Q: What does SCAN give for Zr8LiPdAg2 in I4/mmm?
A: The calculated band gap is 0.00 eV.

Q: What does SCAN+rVV10 give for Lu2AsTe in R3m?
A: The calculated band gap is 0.00 eV.

Task: estimate the GGA-PBEsol result for SrPdH6 in R-3m (lattice fixed to that of SrNiH6).
Answer: calculated band gap 1.27 eV

Q: What does HSE give for rhombohedral LaFeO3 in R-3c (remark: doubtful)?
A: The calculated band gap is 1.93 eV.

Task: estimate the HSE result for ScInN2 in P4/nmm (+1.5% equibiaxial strain in (001), other strain components zero).
Answer: calculated band gap 1.61 eV

Task: estimate the r²SCAN+D4 result for Cs2SrCdCl6 in Fm-3m (+1.6% equibiaxial strain in (110), other strain components zero).
Answer: calculated band gap 4.78 eV

Q: What does M08-HX give for Ba2AuSb in Fm-3m (+3% biaxial strain in the (001) plane)?
A: The calculated band gap is 2.65 eV.

Q: What does HSE give for LaYBi2 in R-3m?
A: The calculated band gap is 0.00 eV.

Q: What does rVV10 give for MnAl in P4/mmm (at 10 gigapascals)?
A: The calculated band gap is 0.00 eV.

Q: What does HSE give for ZrV2CuN in P4/mmm?
A: The calculated band gap is 0.00 eV.

Q: What does HISS give for SrAl2PtPb in Fmm2?
A: The calculated band gap is 0.00 eV.

Task: estimate the r²SCAN+SOC result for GaAl3AsSb3 in P3m1 (uniaxially strained by +2.4% along [0001], zero transverse strain).
Answer: calculated band gap 0.00 eV